Calculated properties

Formula, Case, Theory, Remark, Result
Si(001) 2x1 (rest of the surface covered with Cl), "reaction F* + H* → HF(g) (recombinative desorption) at the two atoms of one dimer (Si-F and Si-H), A_cell = 2.36 nm²", HSE06-D3(BJ)//r2SCAN+rVV10, r2SCAN+rVV10 missed its lab check on barriers; the saddle may be that of another motion, "reaction barrier 2.73 eV; transition-state energy relative to the adsorbed products 0.12 eV; largest energy rise from any state to any later state along the reaction coordinate, including product desorption 3.03 eV"
α-cristobalite SiO2(101) surface with 4.9 single silanol groups/nm², "reaction O-H* + SiH3Cl → O-SiH3* + HCl (first ligand exchange), A_cell = 1.63 nm²", HSE06-D3(BJ)//r2SCAN+rVV10 with a CCSD(T) cluster correction, r2SCAN+rVV10 missed its lab check on barriers, "activation energy from the adsorbed state 0.87 eV; saddle-point energy relative to the reactant asymptote 0.46 eV; transition-state energy relative to the adsorbed products 0.90 eV; largest energy rise from any state to any later state along the reaction coordinate, including product desorption 0.87 eV"
hydroxylated rutile-phase SnO2(110) bearing 4.7 terminal and 4.7 bridging OH groups per nm², "reaction O-ZnEt* + H2O → O-Zn(OH)* + C2H6 (co-reactant's ligand exchange; following O-H* + ZnEt2 → O-ZnEt* + C2H6; the grafted Zn is bonded to one O and one OH of the surface), in-plane supercell area 1.29 nm²", HSE06-D3(BJ)//r2SCAN+rVV10, r2SCAN+rVV10 missed its lab check on barriers; a lower path may exist; sensitive to the slab's thickness, activation energy from the adsorbed state 1.13 eV; ΔETS with reactants at infinite separation as reference 0.28 eV
β-Si3N4(0001) with 6.0 NH2 and 6.0 NH per nm², "reaction N-H* + TiBr4 → N-TiBr3* + HBr (first ligand exchange), 1.50 nm² cell", HSE06-D3(BJ)//r2SCAN+rVV10 with a ωB97M-V cluster correction, r2SCAN+rVV10 missed its lab check on barriers; a lower path may exist, "reaction barrier measured from an intermediate 0.99 eV; saddle-point energy relative to the reactant asymptote -0.19 eV; barrier for the reverse step from an intermediate 0.38 eV; largest energy rise from any state to any later state along the reaction coordinate, including product desorption 0.99 eV"
unpassivated Ir(111) surface, "reaction F* + SiMe3* → SiMe3F (ligand's removal by a reducing agent's fragment; following SiMe3F → SiMe3* + F*; the grafted Si is bonded to one Ir of the surface), in-plane supercell area 1.02 nm²", r2SCAN+rVV10, not checked against measurements, ΔE‡ 0.55 eV
Cl-terminated Si0.5Ge0.5(100)-(2×1) with one Cl per dimer atom, "etch step H(g) → H (on the site's neighbour Si), with the surface's Ge-Si parted (the first reaction of H• near the Ge-Si back bond of (*Si)2(*SiCl)GeCl), near the site: one Si that starts bonded to Si at 2.34, Ge at 2.39, Ge at 2.40 and Ge at 2.40 Å, 1.22 nm² cell", RPBE//r2SCAN+rVV10, r2SCAN+rVV10 missed its lab check on barriers; another bond may react more easily; one random arrangement of the alloy; semilocal DFT tends to lower or remove radicals' barriers; the saddle may be that of another motion, activation energy from the adsorbed state 0.09 eV; saddle-point energy relative to the separated-reactant asymptote 0.16 eV; reverse activation energy 1.21 eV; overall activation energy (maximum energy increase from any state to any subsequent state) 0.16 eV
"OH/H-terminated Ge(100)-(2×1) (one of each per dimer, all OH on one side of the row)", "etch step (*Ge)2(*GeH)Ge(OH) + H2O(g) → (*Ge)2Ge(OH)2 + *GeH2 (H2O breaking the Ge-Ge dimer bond), Ge centre, initial d(Ge–O) = 1.80 Å, d(Ge–Ge) = 2.44, 2.45, 2.51 Å, breaking the bond initially 2.51 Å long, 1.28 nm² cell", HSE06-D3(BJ)//r2SCAN+rVV10, r2SCAN+rVV10 missed its lab check on barriers, activation energy from the adsorbed state 1.29 eV; saddle-point energy relative to the separated-reactant asymptote 0.67 eV; reverse activation energy 0.75 eV
hydrogenated a-Si containing 10 atomic percent hydrogen (represented by H12Si108), "reaction Si-H + CH3OH → Si-OCH3 + H2 of one molecule with one Si-H bond, one bond chosen as typical (1.49 Å), attacked Si coordinated by 1 H and 3 Si, leaving H by 1 Si", r2SCAN on r2SCAN+rVV10 geometries, "barely checked against measurements; a learned potential made the glass; probably about 0.2 eV too low, to judge by coupled cluster on molecules", barrier height from the molecule's lowest-energy configuration adjacent to the bond 2.25 eV
monoclinic HfO2(-111) bearing 2.3 terminal OH and 2.3 bridging OH per nm² (hydroxylated), "reaction O-H* + ZnMe2 → O-ZnMe* + CH4 (first ligand exchange), A_cell = 1.31 nm²", r2SCAN+rVV10, this method missed its lab check on barriers; the reference surface relaxed to a lower form, "activation energy from the adsorbed state 0.94 eV; saddle-point energy relative to the reactant asymptote -0.45 eV; transition-state energy relative to the adsorbed products 1.31 eV; largest energy rise from any state to any later state along the reaction coordinate, including product desorption 0.94 eV"
otherwise Cl-covered Ge(001)-2×1, "reaction CH3* + H* → CH4(g) (recombinative desorption) at the two atoms of one dimer (Ge-CH3 and Sn-H), 2.56 nm² cell", RPBE//r2SCAN+rVV10, r2SCAN+rVV10 missed its lab check on barriers; the surface rearranged as it relaxed, ΔE‡ 1.75 eV; barrier for the back reaction of the adsorbed products 1.71 eV
fluorinated wurtzite ZnO(10-10) with 11.9 F/nm², "ligand transfer F* + B(NMe2)3 → NMe2* + BF(NMe2)2, which hands NMe2 to a top Zn atom (originally bonded to 4 F and 1 O), 1.34 nm² slab cell", r2SCAN+rVV10, "this method missed its lab check on barriers; a structure isn't fully relaxed; its electronic state is in doubt; other bonds change too; the path was followed in a higher electronic state; the surface is metastable, as it has a lower form", activation energy from the adsorbed state 0.91 eV; saddle-point energy relative to the separated reactants -0.04 eV; ETS − E_products(ads) 1.09 eV
AlOF in amorphous form, "ligand transfer F* + AlCl2(CH3) → Cl* + AlFCl(CH3), which hands Cl to a top Al atom (originally bonded to 4 F and 2 O), 1.39 nm² slab cell", rev-vdW-DF2//r2SCAN+rVV10, r2SCAN+rVV10 missed its lab check on barriers; a lower path may exist; one site of one small amorphous model; the barrier may be largely the molecule's release from another site; the starting site has a lower form, activation energy from the adsorbed state 1.38 eV; saddle-point energy relative to the separated reactants -0.01 eV; ETS − E_products(ads) 1.04 eV